- Cl3Mg2P3Sr4 (space group C2/m, #12): DFT (PBEsol) mean distance from Sr to its 9 nearest neighbours 3.293 Å